Computed values

film of SnO2(100) on GaAs(110) by r2SCAN+rVV10 -> ideal work of separation (W_sep) 1.00 J/m2, shortest film–substrate distance 1.86 angstrom, interface dipole potential step ΔV 0.78 eV
Pd(001) on SrHfO3(001) (orthorhombic perovskite structure) by r2SCAN+rVV10 (remark: this method failed a lab check: a work of adhesion's change between two substrates) -> separation work 1.50 J/m2, metal–substrate work of adhesion Wa (not exceeding 2σ_metal) 1.50 J/m2, contact angle θ 106 deg
PbHf0.5Sn0.5O3–PbHfO3 heterointerface (substrate: La0.5Bi0.5InO3(001)) by a dielectric-dependent hybrid + spin-orbit coupling -> valence band discontinuity ΔEv (positive if higher in PbHf0.5Sn0.5O3) -0.156 eV, calculated band gap Eg of PbHf0.5Sn0.5O3 3.432 eV, calculated band gap Eg of PbHfO3 3.478 eV
MoN deposited on CdTe(110) by r2SCAN with HSE06 band edges (remark: this method failed a lab check: a barrier's change between two contacts on one III–V crystal; this method failed a lab check: a barrier's change between two nitrides or other such compounds on Si or Ge) -> n-type Schottky barrier 0.52 eV, p-type Schottky barrier 0.72 eV
InGaP (25% In)–InAlP (25% In) heterointerface (substrate: GaAs(110)) by HSE06 + spin-orbit coupling -> conduction band discontinuity ΔEc (positive if higher in In0.25Al0.75P) -0.166 eV, valence band discontinuity ΔEv (positive if higher in In0.25Ga0.75P) 0.421 eV, calculated band gap Eg of In0.25Ga0.75P 1.899 eV, calculated band gap Eg of In0.25Al0.75P 2.154 eV
film of BaSnF6(01-12) on BaAgP(10-12) by r2SCAN+rVV10 -> ideal work of separation (W_sep) 1.08 J/m2, shortest film–substrate distance 2.45 angstrom, interface dipole potential step ΔV 0.69 eV
Aea2 Si2CN4(100) on C2/m HgCdO2(11-1) by r2SCAN+rVV10 -> ideal work of separation (W_sep) 1.45 J/m2, shortest film–substrate distance 1.69 angstrom, interface dipole potential step ΔV 1.80 eV
Immm Ti3B4(001) on P63/mmc Nb2AlC(0001) by r2SCAN+rVV10 -> ideal work of separation (W_sep) 3.61 J/m2, shortest film–substrate distance 2.68 angstrom, contact potential -0.97 eV
BeAl2O4(100) covered by Ta(110) by r2SCAN+rVV10 (remark: this method failed a lab check: a work of adhesion's change between two substrates) -> separation work 2.01 J/m2, metal–substrate work of adhesion Wa (not exceeding 2σ_metal) 2.01 J/m2, contact angle θ 107 deg
AlGaN (75% Al)–AlN heterointerface (substrate: AlN(10−10)) by HSE06 + spin-orbit coupling -> conduction band discontinuity ΔEc (positive if higher in AlN) 0.396 eV, calculated band gap Eg of Al0.75Ga0.25N 4.989 eV, calculated band gap Eg of AlN 5.635 eV
crystalline Ta3Ir on amorphous HfSiO4 with 4.5 O/nm² between them by DFT-r2SCAN (remark: a learned potential made the glass) -> work function of the separated electrode 4.739 eV, W_sep (unrelaxed) 1.933 J/m2
a-Al0.6Zr0.4O1.7/InAlAs2 stack by r2SCAN with hybrid band edges (remark: a learned potential made the glass; this method failed its lab check) -> conduction band discontinuity ΔEc (positive if higher in Al0.6Zr0.4O1.7) 1.869 eV, valence band discontinuity ΔEv (positive if higher in InAlAs2) 3.407 eV